Simulation summary

hydroxylated m-HfO2(-111) (2.3 terminal OH/nm², 2.3 bridging OH/nm²), reaction OH* + BuSH → SBu* + H2O (BuSH = butanethiol), 1.31 nm² cell by HSE06-D3(BJ)//r²SCAN+rVV10 (remark: not checked against measurements) => energy of the adsorbed products relative to the separated reactants -1.30 eV, energy of the separated products relative to the separated reactants -0.33 eV, gaseous product desorption energy 0.97 eV